Calculated properties

Q: What does r²SCAN on r²SCAN+rVV10 geometries give for a C atom (in C2H6Al; bonded to 3 H and Al, and to Zn of the surface) of the adsorbed product of the step AlMe3 → AlMe2* + Me* on clean wurtzite ZnO(10-10) (θ = 0.75 nm⁻²) (remark: the product may have lower forms)?
A: The Bader charge on C in the ground state is -0.74 e, the Bader atomic charge q(C) in the core-hole final state, hole charge counted is -1.37 e and the core-hole-induced increase in the adsorbate's Bader electron count (overestimates CT) is 0.20.

Q: What does r²SCAN on r²SCAN+rVV10 geometries give for a C atom (in C5CrO5; bonded to O and Cr; C-O 1.15 Å, C-Cr 1.89 Å; one of 4 alike) of the adsorbed product of the step Cr(CO)6 → Cr(CO)5* + CO on (101)-oriented α-cristobalite SiO2 with a single-silanol surface concentration of 4.9 × 10¹⁴ cm⁻² (θ = 0.61 nm⁻²) (remark: the product may have lower forms; less sure, as electrons probably drifted into a level that the hole pulls down)?
A: The Bader atomic charge q(C) in the core-hole final state, hole charge counted is 0.36 e and the core-hole-induced increase in the adsorbate's Bader electron count (overestimates CT) is 0.08.

Q: What does r²SCAN on r²SCAN+rVV10 geometries give for a C atom (bonded to 2 H and 2 C; one of 2 alike) of intact adsorbed trimethyl(pyrrolidino)silane on hydroxylated anatase TiO2(001) slab with 4.7 terminally bound OH per nm² of surface (θ = 0.78 nm⁻²) (remark: the real surface's full reconstruction is left out; at best metastable, as a reacted form is lower)?
A: The Bader charge on C in the ground state is 0.07 e, the Bader atomic charge q(C) in the core-hole final state, hole charge counted is -1.06 e, the core-hole-induced increase in the adsorbate's Bader electron count (overestimates CT) is 0.11 and the peak-to-peak variation of the initial-state carbon 1s shift among like atoms is 0.09 eV.

Task: estimate the r²SCAN on r²SCAN+rVV10 geometries result for a C atom (in C3H8AlO2; bonded to 3 H and C; one of 2 alike) of the adsorbed product of the step O-AlMe(OiPr)* + H2O → O-Al(OH)(OiPr)* + CH4 (earlier: AlMe2(OiPr) monomer binds at O-H and loses Me as CH4) on hydroxylated (-111) face of monoclinic-phase HfO2 bearing 2.3 terminal and 2.3 bridging OH groups per square nanometer (θ = 0.76 nm⁻²) (remark: the product may have lower forms).
Answer: Bader charge on C in the ground state 0.00 e, Bader atomic charge q(C) in the core-hole final state, hole charge counted -1.11 e, core-hole-induced increase in the adsorbate's Bader electron count (overestimates CT) 0.10 and peak-to-peak variation of the initial-state carbon 1s shift among like atoms 0.23 eV

Q: What does r²SCAN on r²SCAN+rVV10 geometries give for a C atom (in a molecule with no bond to the surface; bonded to H, 2 C and Ru; C-C 1.42 to 1.43 Å, C-Ru 2.19 Å; one of 2 alike) of intact adsorbed tricarbonyl(1,3-cyclohexadiene)ruthenium on amorphous Al2O3 surface at a coverage of 7.2 OH per nm² (θ = 0.90 nm⁻²) (remark: one small patch, and a learned potential made the glass; the surface is metastable, as it has a lower form)?
A: The Bader charge on C in the ground state is -0.13 e, the Bader atomic charge q(C) in the core-hole final state, hole charge counted is -1.21 e, the core-hole-induced increase in the adsorbate's Bader electron count (overestimates CT) is 0.06 and the peak-to-peak variation of the initial-state carbon 1s shift among like atoms is 0.08 eV.